Calculated properties

* HfO2 (amorphous, bare surface), O atom (in C5H7O2; bonded to C, and to Hf of the surface; one of 2 alike) of reacted acetylacetone (enol) (split into C5H7O2 (on Hf) and H (on O)), surface coverage 0.84 nm⁻²: r²SCAN on r²SCAN+rVV10 geometries (remark: one small patch, and a learned potential made the glass; other products may be lower) ground-state Bader charge of O -1.25 e, atoms-in-molecules (AIM) charge on O with the core vacancy present and its charge counted -0.74 e, adsorbate Bader electron gain in the core-hole state (overstates charge transfer) 0.18, full span of initial-state O 1s XPS shifts within the set of like atoms (highest − lowest) 0.12 eV
* Si(OH)3-NHSi(OH)3 + HO2⁻ (O-O intact) in aqueous solution, Si-N bond cleavage (silicon nitride cluster model), 3 added explicit waters, c(etchant) = 1 mol/L, along the associative path: ωB97M-V/SMD//B3LYP-D4 (remark: this method missed its lab check; the change with temperature is unreliable; ωB97M-V's Si-N barriers are far below those from measured etch rates) largest free energy barrier at 80 °C measured from the reactants or any preceding minimum 50.5 kJ/mol, common logarithm of the transition-state theory (TST) rate per bond per second in 1 molar etchant at 80 °C 5.4
* c-silicon, substitutional S paired with substitutional C, spin magnetic moments of 1 and 0 μB in charge states +1 and 0, respectively: r2SCAN (remark: such barriers missed their lab check, and real ones can be far lower) height of the crossing point above the initial-state minimum in the configuration coordinate diagram, electron capture at q = +1 0.99 eV, non-radiative electron-capture barrier by Marcus theory, starting from charge state +1 0.74 eV, Marcus barrier for hole capture in charge state 0 0.05 eV
* alpha-aluminum oxide [R-3c], Al-site Si paired with Al-site Hf, charge -1, spin 1/2, about C3 symmetry, nucleus: Al with 6 O at 1.85 to 1.98 Å, 4.69 Å from the atom with the most spin, mean of 3 alike: DD-PBE0 on HSE06 geometries (remark: this charge is never the stable one) aluminum-27 nuclear quadrupole coupling eQV_zz/h 2.34 MHz, Voronoi spin population of the atom 0.002 electrons
* As on Ga's site with added H near the interface of Al2O3 on cation-terminated In0.5Ga0.5As(001), 0.6 Å into the In0.5Ga0.5As from interface 1, the upper cation-terminated (001) face of In0.5Ga0.5As against Al2O3: r2SCAN (remark: one site in one model; the passivant doesn't stay bonded at the defect; not checked against measurements) energy gain on capture of a free H atom (positive if bound) without change of the charge state +2 1.72 eV, energy gain on capture of a free H atom (positive if bound) without change of the charge state 0 1.96 eV
* a-InZnO (In:Zn = 1:2), Zn atom (bonded to 4 O at 1.96 to 1.99 Å), defect-free, melt-quenched sample 6: HSE06 on r²SCAN geometries (remark: such values missed their lab check; a learned potential made the glass) ⁶⁷Zn NQCC (C_Q) -10.5 MHz
* densified a-SiO2, reaction Si-O + HCl → Si-Cl + H-O of one molecule with one Si-O bond, for one representative 1.62 Å Si–O bond, attacked Si coordinated by 4 O, leaving O by 2 Si, Si–O–Si angle 137°: PBE0-D3(BJ) on r²SCAN+rVV10 geometries (remark: barely checked against measurements; the glass is a bond-switching model; probably about 0.2 eV too low, to judge by coupled cluster on molecules; the highest of 2 saddles) TS energy (relative to the isolated molecule and bare glass) 2.62 eV, Ea (from the molecule's lowest state next to the bond) 1.16 eV
* monoclinic ZrO2 [P21/c], Nb on Zr's site next to Si on Zr's site, charge -1, spin 1, about C1 symmetry, nucleus: O with 3 Zr at 2.15 to 2.22 Å and 1 Nb at 2.30 Å, 2.3 Å from the atom with the most spin: r²SCAN on HSE06 geometries (remark: in a test radical the isotropic part was over 25% off the all-electron value) Fermi contact hyperfine coupling a_iso of ¹⁷O -0.66 MHz, anisotropic ¹⁷O hyperfine coupling constant b (A∥ = a + 2b) 0.84 MHz